crystal; symmetry; case; functional; remark; result
alpha-Al2O3; R-3c; Be on Al's site; r²SCAN with HSE06 band edges; -; "unpaired electron number in the q = +3 state 0.00; unpaired electron number in the q = 0 state 1; unpaired electron number in the q = -1 state 0.00"
TlVO(SO4)2; P212121; Tl_i; r²SCAN with HSE06 band edges; further charges may be stable; "unpaired electron number in the q = +1 state 0.00; unpaired electron number in the q = 0 state 1"
Ba2CaF6; Immm; Va_F, site 4h at 0 0.28 0.5; r²SCAN with HSE06 band edges; further charges may be stable; "unpaired electron number in the q = +1 state 0.00; unpaired electron number in the q = 0 state 1; unpaired electron number in the q = -1 state 0.00"
Sr3MgPtO6; R-3c; Va_Sr; r²SCAN with HSE06 band edges; further charges may be stable; "unpaired electron number in the q = -1 state 1; unpaired electron number in the q = -2 state 0.00"